We ran PBEsol on r2SCAN geometries on Si on the N site (Si<sub>N</sub>) in dimolybdenum nitride (space group I4<sub>1</sub>/amd) (Δμ<sub>i</sub> ≤ 0 and vacancy E<sub>f</sub> ≥ 0 as the only bounds on the rich limits, no limits from other compounds) (remark: not checked against measurements; the host's order may not be its lowest; the perfect host can distort, which makes this less sure) and found that its defect formation energy of dissolved Si, Mo-rich chemical potentials, bulk Si reference is 3.67 eV and its defect formation energy of dissolved Si, N-rich chemical potentials, bulk Si reference is 4.27 eV. When an O atom (bonded to 3 In; 3.38 Å from the defect) at an O vacancy (charge 0; the missing O was bonded to 3 In; nearest metals In at 1.9 Å, In at 2.5 Å, In at 2.5 Å, In at 3.1 Å and In at 3.3 Å) in non-crystalline In-Zn oxide of metal composition In:Zn = 5:1 is calculated with LAK on r2SCAN geometries (remark: such values missed their lab check; a learned potential made the glass; it may ionize in a larger cell), the C_Q(¹⁷O) is 7.52 MHz. When a surface O atom (bonded to H and 3 Hf; donating an H bond to Cl; 1.1 Å below the adsorbate-free surface's top heavy atom) beside reacted Si(nPr)Cl3 (split into C3H7Cl2Si (on Hf and O) and Cl (on Hf)) on monoclinic HfO<sub>2</sub>(-111) hydroxylated to 2.3 bridged and 2.3 terminal OH groups/nm² (surface coverage 0.76 nm⁻²) is calculated with HSE06 ΔSCF on r2SCAN+rVV10 geometries (remark: its lab check passed, but had no case like this; other products may be lower), the O 1s core-electron binding energy (CEBE) from the adsorbate-free substrate's vacuum level on a scale anchored to one measured line is 536.90 eV and the O 1s core-level shift with respect to the substrate line is 1.70 eV. We ran r2SCAN+rVV10 on adsorbed WF<sub>6</sub> on β-Si<sub>3</sub>N<sub>4</sub>(0001) with surface densities of 6.0 nm⁻² NH<sub>2</sub> and 6.0 nm⁻² NH (adsorbed as the whole molecule, 0.67 per square nanometre) and found that its adsorbate charge state from Bader charge analysis (net charge, electron gain negative) is -0.32 e and its vacuum level shift upon adsorption is 1.16 eV. When a Cl atom (bonded to Ti, and to Mo of the surface; one of 2 alike) of intact adsorbed TiCl4 on pristine molybdenum (110) substrate (surface coverage 0.89 nm⁻²) is calculated with RPBE ΔSCF on r2SCAN+rVV10 geometries (remark: not checked against measurements; partly dissociated, with a bond stretched by over 18%; at best metastable, as a reacted form is lower), the ΔBE(Cl 2p3/2) vs. Cl bonded to Ti in TiCl<sub>4</sub>(g) (adsorbate-free surface work function Φ added) is -2.54 eV. When a Ga atom (neighbours O at 1.84, 1.87 and 1.87 Å; H at 1.56 Å; nearest metal Zn at 3.14 Å; 1.56 Å from the defect) at an O vacancy holding one H (charge -1; as H on metal; the missing O was bonded to 1 In and 2 Ga; nearest metals Ga at 1.6 Å, In at 2.3 Å, Ga at 2.6 Å, Zn at 3.5 Å and Ga at 3.5 Å) in amorphous InGaZnO4 of low density (5.53 g/cm³) is calculated with HSE06 on r2SCAN geometries (remark: such values missed their lab check; a learned potential made the glass; metals trap two of the electrons, and in HSE06 such forms are almost never as stable as charge +1; includes a lasting rearrangement of the glass), the NQCC C_Q for Ga-71 is -20.8 MHz and the asymmetry parameter η of the electric field gradient tensor is 0.65. When the (110) surface of NiSi (space group Pnma) (outer planes as cut: Si/Si/Ni2/Si at depths of 0.0/0.4/0.9/1.4 Å, axes: 5.2 × 3.4 × 5.6 Å) is calculated with r2SCAN+rVV10//rev-vdW-DF2 (remark: not checked against measurements), the surface energy σ (at mid-range chemical potentials) is 2.01 J/m². We ran PBEsol on r2SCAN geometries on the (111) intrinsic stacking fault in a random fcc Cu<sub>0.667</sub>Zn<sub>0.333</sub> alloy (no segregation) (remark: the same calculation in r2SCAN missed its lab check) and found that its γ<sub>SF</sub> is -14.0 mJ/m². When tetragonal Hf<sub>0.5</sub>Zr<sub>0.5</sub>O<sub>2</sub>:Ga,Ta (P42/nmc, 3.12% Ga and 3.12% Ta relative to all cations) (zero pressure, one Hf<sub>15</sub>Zr<sub>15</sub>GaTaO<sub>64</sub> SQS) is calculated with r2SCAN+rVV10, the Q<sub>Bader</sub>(Ga), mean is 1.99 e, the Q<sub>Bader</sub>(Hf), mean is 2.74 e, the Q<sub>Bader</sub>(Zr), mean is 2.70 e, the Q<sub>Bader</sub>(Ta), mean is 3.04 e and the Q<sub>Bader</sub>(O), mean is -1.35 e. When the gas-phase DEA channel Mo(NH<sub>2</sub>)<sub>4</sub> + e⁻ → Mo(NH<sub>2</sub>)<sub>3</sub> + NH<sub>2</sub>⁻ is calculated with PBE0-D3(BJ)//ωB97X-D3(BJ) (remark: not checked against measurements), the thermochemical threshold at 0 K is 2.30 eV. We ran r2SCAN on diffusion of the interstitial H along the Σ3 (111)[1-10] symmetric tilt grain boundary in CsCl-type IrAl (remark: not checked against measurements) and found that its defect segregation energy with respect to bulk IrAl (negative = bound) is -1.62 eV. We ran B2GP-PLYP-D3(BJ)//ωB97X-D3(BJ) on gaseous GaH(NMe2)2 (name: bis(dimethylamido)hydridogallium) and found that its vertical ionization energy is 7.61 eV. We ran r2SCAN ΔSCF on r2SCAN+rVV10 geometries on an O atom (bonded to N) of intact adsorbed NO on O-precovered Ru(0001) (0.25 ML, hcp sites, 2×2) (surface coverage 0.99 nm⁻²) (remark: not checked against measurements) and found that its oxygen 1s core-electron binding energy shift (ΔCEBE) from O bonded to 2 H in gaseous H<sub>2</sub>O, after addition of the work function of the surface without adsorbate is -2.49 eV, its O 1s binding-energy shift excluding final-state relaxation, with the pre-adsorption surface work function added (reference: O bonded to 2 H in gas-phase H<sub>2</sub>O) is 3.41 eV and its screening contribution to the O 1s binding energy shift with respect to O bound to 2 H in gaseous H<sub>2</sub>O, with the work function of the adsorbate-free surface added is -5.90 eV. When Rh<sub>5</sub>Si<sub>3</sub> (space group Pbam) is calculated with rev-vdW-DF2, the atomic volume is 13.4 Å³ per atom. We ran r2SCAN ΔSCF on HSE06 geometries on an O atom (bonded to 3 Al at 1.73 to 1.88 Å; 3.7 Å from the defect's centre; 5.4 Å into the amorphous Al2O3 from the interface) at an O vacancy (charge 0; 4.4 Å into the amorphous Al2O3 from the interface) in a stack of a-Al<sub>2</sub>O<sub>3</sub>/a-SiO<sub>2</sub> stack (remark: atoms' shifts narrowly missed their lab check; one small model of the interface; includes a wider rearrangement of the stack; atoms move off their sites) and found that its ΔE<sub>B</sub>(O 1s) referenced to the average line position inside the a-Al<sub>2</sub>O<sub>3</sub> layer without the defect is -0.39 eV. When OCH<sub>3</sub> adsorbed on hydroxylated α-cristobalite SiO<sub>2</sub>(101) with 4.9 single Si–OH groups per nm² (adsorbed as the whole molecule, 0.61 per square nanometre) is calculated with r2SCAN+rVV10, the deformation energy of the surface is 0.22 eV, the energy cost of distorting the adsorbate from its free geometry to its adsorbed geometry is 0.01 eV, the E<sub>int</sub> between the deformed adsorbate and surface is -0.77 eV, the ΔE<sub>c</sub>,nl on adsorption (nonlocal dispersion term) is -0.11 eV, the zero-point energy change upon adsorption (ΔZPE) is 0.06 eV and the ω<sub>max</sub> of the adsorbate (harmonic) is 3054 1/cm. We ran ωB97X-D3(BJ) on the gas-phase reaction Al(CH3)3 + cyclo[OSiH2OSiH2OSiH2] → Al(OSiH2OSiH2OSiH2CH3)(CH3)2 (second reactant: a molecular model of a siloxane ring of three Si; surface modeled: silica) (remark: the new group bends back onto the metal, which a surface may not allow) and found that its Hirshfeld charge of the aluminum atom in the product is 0.50 e and its Hirshfeld atomic charge of the silicon at the reaction centre in the product is 0.44 e. When the gas-phase dissociative ionization e⁻ + GeMe(NMe2) → Ge(NMe2)⁺ + CH3 + 2 e⁻ is calculated with CCSD(T)//ωB97X-D3(BJ) (remark: not checked against measurements), the thermochemical threshold at 0 K is 9.16 eV. We ran ωB97M-V//ωB97X-D3(BJ) on ion-pair production in the gas phase (e + GeCl<sub>3</sub>Br → GeCl<sub>2</sub>Br⁺ + Cl⁻ + e) (remark: not checked against measurements) and found that its thermochemical threshold at 0 K is 8.49 eV. We ran PBE0-D3(BJ)/SMD//B3LYP-D4 on the reaction producing YCl(OH)<sub>2</sub>(H<sub>2</sub>O) plus Y(OH)<sub>3</sub>(H<sub>2</sub>O) from Y(OH)<sub>2</sub>(OY(OH)<sub>2</sub>(H<sub>2</sub>O))(H<sub>2</sub>O) and HCl in aqueous medium (solutes in molecular (undissociated) form, 1 M in pure water, implicit solvation only) (remark: checked against only a few measurements) and found that its Gibbs free energy of reaction at 25 °C is -40.0 kJ mol⁻¹. We ran r2SCAN on a free-standing (110) slab, 0.57 nm thick, of copper dialuminide (space group I4/mcm) (ordered oxygen adsorption at 4.9 atoms/nm² on the upper face of a slab of 5 atomic planes, each side ending in Al initially 1.35 Å from the Al plane beneath, conduction along [1-1-1] at 300 K) (remark: not checked against measurements) and found that its ballistic conductance per unit width is 2.64 G₀/nm, its conductance per unit cross-section in the ballistic limit is 0.362 ×10¹⁵ S/m², its ballistic G/A as a fraction of the bulk value is 0.379, its CRTA conductivity divided by the bulk value at identical τ is 0.269 and its ballistic conductance normalized to the clean-film value in the same crystallographic direction is 0.341. When the reaction CuCl(g) + e⁻ → Cu⁺(g) + Cl⁻(g) + e⁻ is calculated with ωB97M-V//ωB97X-D3(BJ) (remark: not checked against measurements), the thermochemical threshold at 0 K is 7.91 eV. When rhodium trifluoride (space group R-3c) is calculated with rev-vdW-DF2, the minimum F-F distance is 2.797 Å and the shortest F-Rh interatomic distance is 1.994 Å. When a free-standing 0.85 nm thick (001) film of TiSi2 (space group Fddd) (with a the shortest axis and c the longest, 4 atomic layers, 300 K, current along [100]) is calculated with PBEsol on rescaled r2SCAN geometries (remark: not checked against measurements), the ballistic conductance per unit width is 6.60 G₀/nm, the conductance per unit cross-section in the ballistic limit is 0.602 ×10¹⁵ S/m², the ballistic G/A as a fraction of the bulk value is 0.895 and the CRTA conductivity divided by the bulk value at identical τ is 0.543.